formula & space group & functional & remark & formation energy [eV/atom] \\
\hline
Na3ZrF8 & Cmcm & PBE & - & -2.9 \\
PdAu4Cu3Sn4 & C2/m, monoclinic & r²SCAN & - & -0.1 \\
Li2InBiS4 & C2/m, monoclinic & PET-MAD-S 1.6+D3(BJ) (machine-learned potential) & - & -1.1 \\
TaWCrC & P-3m1, trigonal & PBE & doubtful: it includes the strain energy of another functional's geometry & 0.1 \\
Al3B5As8 & P3m1, trigonal & PBE+D3(BJ) & - & 0.2 \\
LaNbSi2 & Pmn21 & PET-MAD-S 1.6 (machine-learned potential) & - & -0.6 \\
TaWS2Se2 & P3m1, trigonal & vdW-DF2 & doubtful: it includes the strain energy of another functional's geometry & -0.7 \\
Zn3CS & P3m1, trigonal & PBEsol & - & 0.2 \\